Within r²SCAN+rVV10, SiMe3(NHSiMe3) adsorbed on Si0.5Ge0.5(100), with OH on each dimer's Si and H on its Ge, on alternate sides of the row (not dissociated, surface concentration 0.82E14 cm-2) (remark: not checked against measurements; one random arrangement of the alloy) is found to have an adsorption energy (negative if bound) of -0.83 eV.
An O atom (bonded to 3 In and 1 Ga; 2.81 Å from the defect) at an O vacancy holding one H (charge +1; as H on metal; the missing O was bonded to 2 In and 1 Ga; nearest metals Ga at 1.9 Å, In at 2.3 Å, In at 2.6 Å, In at 3.2 Å and In at 3.4 Å) in amorphous InGaO_x (In/Ga = 2/1) was studied in LAK on r²SCAN geometries (remark: such values missed their lab check; a learned potential made the glass), where its quadrupole coupling C_Q of ¹⁷O equals 1.56 MHz.
Within harmonic transition-state theory on optB88-vdW//rev-vdW-DF2, the dissociation of IrCl(CO)3* into IrCl(CO)2* and CO* on the Ir(111) surface precovered with CO at 5.8 nm⁻² (cell cross-section 1.03 nm^2) (remark: the same calculation in rev-vdW-DF2 missed its lab check on clean surfaces' barriers; the layer rearranges into a higher form than its reference, and a lower one may exist; may be too fast, as any rise to the separated fragments isn't counted) is found to have a log10 of the forward rate constant in s⁻¹ (200 °C) of 9.8, a log10 of the forward rate constant in s⁻¹ (300 °C) of 10.3, a log10 of the forward rate constant in s⁻¹ (400 °C) of 10.6 and a log10 of the reaction probability per collision from the gas (300 °C, if the layer doesn't block it) of 0.0.
A pair made of Ca at the Ga position and a missing O atom in monoclinic Ga2O3 (O site with 3 Ga neighbours at a mean 1.91 Å and Ga site with 6 O neighbours at a mean 2.00 Å, magnetic moment 1 μ_B at q = +2 and 0 μ_B at q = +1, metastable configuration at q = +2) was studied in r2SCAN (remark: one charge would lose its carrier to a band; the host also self-traps holes; such energies were too low in their lab check), where its vertical photoionization energy (hole release from charge +2) equals 0.10 eV.
An O atom (bonded to 1 In and 3 Zn; 2.86 Å from the defect) at an O vacancy holding one H (charge -1; as H on metal; the missing O was bonded to 1 In, 1 Ga and 1 Zn; nearest metals Ga at 1.8 Å, Zn at 1.9 Å, Zn at 2.5 Å, In at 2.7 Å and Ga at 3.6 Å) in amorphous In-Ga-Zn-O (In:Ga:Zn = 2:1:2) was studied in r2SCAN (remark: not checked against measurements; a learned potential made the glass; it may ionize in a larger cell; metals trap two of the electrons, and in HSE06 such forms are almost never as stable as charge +1; without the cell's charged background, about 0.2 eV higher per unit of positive charge; with the core hole its sign may differ), where its initial-state O 1s binding-energy shift (relative to its element's mean in the defect-free film) equals 0.01 eV and its initial-state O 1s binding-energy shift (relative to the same atom without the defect) equals -0.17 eV.
Within HSE06, Ga on the As site in zincblende GaAs (#216) (total magnetic moment 3 μB for q = +1 and 2 μB for q = 0) (remark: the spin is unsure) is found to have a mass-weighted displacement ΔQ between the charge states (+1/0) of 2.59 amu^½ Å and a largest displacement of an atom between the charge states (+1/0) of 0.11 Å.
Within r²SCAN-D4//ωB97X-D3(BJ), the reactant complex of the gas-phase protolysis In(CH3)3 + (CH3)3CNH2 → In((CH3)3CNH)(CH3)2 + CH4 (singlet) (remark: not checked against measurements) is found to have an enthalpy at 298 K relative to the separated reactants of -74.0 kJ/mol.
an O vacancy near the interface of an amorphous SiO2 layer on a MoS2 monolayer (8.0 Å into the amorphous SiO2 from interface 1, total charge 0, reaction: Si-Si + H2 → Si-H + H-Si) was studied in r²SCAN+rVV10 (remark: one path at one site in one model; may include a change elsewhere in the stack; only H's modes are counted; not checked against measurements), where its zero-point correction to the forward barrier (with hydrogen) equals 0.024 eV, its zero-point correction to the forward barrier (with deuterium) equals 0.017 eV, its zero-point correction to the reverse barrier (with hydrogen) equals -0.095 eV, its zero-point correction to the reverse barrier (with deuterium) equals -0.068 eV, its zero-point correction to the reaction energy (with hydrogen) equals 0.119 eV and its zero-point correction to the reaction energy (with deuterium) equals 0.084 eV.